| compound | symmetry | method | result |
|---|---|---|---|
| sodium vanadium bromide (NaV₂Br₈) | C2/m, #12 | r2SCAN+U+rVV10 | V–Br nearest-neighbor distance 2.31 angstrom; Na–Br nearest-neighbor distance 2.94 angstrom |
| barium palladium copper antimonide (Ba₂Pd₆CuSb) | C2/m, #12 | r²SCAN | n(Ba 5p) per atom summed over filled states 6.0; centre of gravity of the occupied Ba 5p states with respect to the Fermi energy -13.37 eV; n(Pd 4d) per atom summed over filled states 9.5; centre of gravity of the occupied Pd 4d states with respect to the Fermi energy -2.58 eV; n(Cu 3d) per atom summed over filled states 9.8; centre of gravity of the occupied Cu 3d states with respect to the Fermi energy -2.31 eV |
| palladium copper germanide (PdCu₁₄Ge) | Amm2, #38 | r²SCAN | n(Ge 4p) per atom summed over filled states 3.3; centre of gravity of the occupied Ge 4p states with respect to the Fermi energy -4.63 eV |
| KPdI6 | C2/m | r2SCAN+rVV10 | formation energy per atom -0.44 eV/atom |
| C₁₄H₁₀O₆S | P2₁/m, #11 | r2SCAN+rVV10 | effective hole mass parallel to b 1.1 m₀; effective hole mass parallel to a 1.4 m₀; hole effective mass perpendicular to the ab plane 13 m₀ |
| LaScAgIn | F-43m | r²SCAN | reflectance (λ = 450 nm) 50 %; reflectance (λ = 550 nm) 41 %; reflectance (λ = 633 nm) 43 %; reflectance (λ = 650 nm) 46 % |
| Sr2ZnGa | P21/m | r²SCAN | average Bader volume per Sr atom 24.0 Å^3; average Bader volume per Zn atom 35.1 Å^3; average Bader volume per Ga atom 41.1 Å^3 |
| Zn₄Ga₇Al intermetallic | P3̄m1, #164 | r²SCAN | absorptive part of the interband relative permittivity at 3 eV 12; absorptive part of the interband relative permittivity at 5 eV 1.7 |
| Nb₄Fe₂In₅ intermetallic | P2/m, #10 | r²SCAN | nearest-neighbour spacing d(Fe–Fe) 2.53 angstrom; Nb–Fe nearest-neighbor distance 2.55 angstrom; Fe–In nearest-neighbor distance 2.74 angstrom; nearest-neighbour spacing d(In–In) 2.92 angstrom |
| FeGe₂O₇Pr | P2₁/c, #14 | r2SCAN+U shifted to the HSE06 gap | real part of the refractive index at 589 nm with the electric field 53° off the a axis 1.89; refractive index (589 nm, 25° from c) 1.93; refractive index along the b axis at 589 nm 2.00 |
| zirconium vanadium tin carbide (Zr₂V₄Sn₃C₃) | C2/c, #15 | r²SCAN | average Bader volume per Zr atom 13.3 Å^3; average Bader volume per V atom 10.3 Å^3; average Bader volume per Sn atom 24.9 Å^3; average Bader volume per C atom 12.8 Å^3 |
| barium iron germanide (BaFeGe₂) | C2/m, #12 | r²SCAN | C11 99.4 GPa; C12 29.6 GPa; C13 47.7 GPa; C22 95.6 GPa; C23 35.8 GPa; C33 99.0 GPa |
| magnesium platinum silicide (Mg₈Pt₂Si) | Immm, #71 | r²SCAN | small-sphere absorption in water over the 400–700 nm range 16 μm²/μm³; small-sphere absorption in water over the 700–1350 nm range 5.2 μm²/μm³ |
| Zr₁₂AuIn₃ intermetallic | P4/mmm, #123 | r²SCAN | N(E_F) with SOC 0.91 per eV per atom |
| Ta4InAlC2 | P-6m2 | r²SCAN | C11 341 GPa; C12 115 GPa; C13 137 GPa; C33 329 GPa; C44 139 GPa |
| thallium beryllium fluoride (TlBe₂F₅) | C2/c, #15 | r2SCAN shifted to the HSE06 gap | optical absorption edge at 1 μm⁻¹ (direct transitions only) 6.81 eV; calculated blueshift of the absorption onset from the bandgap 0.86 eV; optical absorption edge at 10 μm⁻¹ (direct transitions only) 6.87 eV; direct-transition absorption coefficient α(589 nm) 0.00 per μm; theoretical maximum power conversion efficiency of a 0.5 μm thick solar cell from direct absorption 0.0 % |
| silver chromium vanadium sulfide (Ag₂CrV₂S₆) | C2/m, #12 | r²SCAN | first-order pressure coefficient of the electronic gap 9.8 meV/GPa; calculated volumetric deformation potential of the energy gap -0.56 eV; calculated change in the smallest direct energy gap per unit volumetric strain -0.44 eV; logarithmic volume derivative of the magnetic moment 0.50; inverse volume compressibility 56.8 GPa |
| AgSn intermetallic | Cmcm, #63 | r²SCAN | width of the hyperbolic region 0.00 eV; mean interband ε″ (800–2500 nm) 49 |
| NiO₆TeZr | P3̄1c, #163 | r2SCAN+U shifted to the HSE06 gap | ordinary index n_o at 589 nm (E ⊥ c) 2.10; refractive index n in the crystallographic c direction at λ = 589 nm 1.96 |
| scandium nickel rhodium carbide (Sc₂Ni₂Rh₄C) | I4/mmm, #139 | r²SCAN | n(Sc 3d) per atom summed over filled states 1.8; centre of gravity of the occupied Sc 3d states with respect to the Fermi energy -2.59 eV; n(Ni 3d) per atom summed over filled states 8.7; centre of gravity of the occupied Ni 3d states with respect to the Fermi energy -1.95 eV; n(Rh 4d) per atom summed over filled states 8.2; centre of gravity of the occupied Rh 4d states with respect to the Fermi energy -2.75 eV |
| Mo9O26 | P2/c | r2SCAN+U | m_e* 0.37 m₀ |
| RhPt₄Cu₅ intermetallic | P1̄, #2 | r²SCAN | atomic volume 13.4 Å³ per atom |
| O₅Pr₂Se₂Zr₂ | I4/mmm, #139 | r²SCAN | atomic volume 18.5 Å³ per atom |
| SrRhPb intermetallic | C2/m, #12 | r²SCAN | D(E_F) 0.45 per eV per atom |